Calculated properties

| compound | space group | method | remark | result |
|---|---|---|---|---|
| PaDyO4 | P4/mmm | HSE06 | 4f moments left out | net magnetic moment μ 0.00 Bohr magnetons per atom |
| MoSn3O6 | C2/c | r2SCAN+rVV10 | - | atomic volume 16.2 Å^3/atom |
| MnRh2O4 | Fd-3m | r2SCAN+U with the gap of HSE06, with independent particles | - | film extinction coefficient at 365 nm 0.37; Re(ñ) of the film at 365 nm 3.01 |
| Rh5VSc2B2 | P4/mbm | r²SCAN | - | ΔEf -0.82 eV per atom |
| AlCo6Mn5 | Cmmm | r²SCAN | - | a* minus b* in the CIE L*a*b* colour space 3.2 |
| (20-1) Ti2ScN2 surface | C2/m | r²SCAN | - | specific surface energy 1.66 J/m^2 |
| (131) Ga3ZrY surface | Cmcm | r²SCAN | - | WF 4.17 eV |
| SrSiO3 | P-1 | PBE0 | - | optical permittivity ε_opt 2.64; frequency of the lowest Γ-point optical mode 55 cm^-1; top of the phonon spectrum at Γ with the LO–TO correction applied 1090 cm^-1 |